DFT results

The reaction [C2H6N]* + Ru(dmbd)(CO)3 → [C2H6N]Ru(dmbd)(CO)2* + CO (Ru(dmbd)(CO)3 = tricarbonyl(2,3-dimethylbutadiene)ruthenium) at a full inhibitor layer of bis(dimethylamino)dimethylsilane (bound by SiMe2(NMe2)2 → SiC4H12N* + C2H6N*; 1.1 per nm²), less one molecule per cell, on clean TiN(100) surface (1.78 nm² supercell, gas pressure 10 Pa) was studied in transition-state theory on optB88-vdW//r2SCAN+rVV10 (remark: not checked against measurements; with estimated vibrations), where its Arrhenius activation energy for desorption of the gaseous product at 250 °C equals 0.30 eV and its base-10 logarithm of the product desorption rate constant in s⁻¹ at 250 °C equals 12.8.

C–N bond scission of adsorbed CN to C* and N* on Ni(111) was studied in RPBE//rev-vdW-DF2, where its barrier height from the adsorbed reactant to the transition state equals 1.95 eV.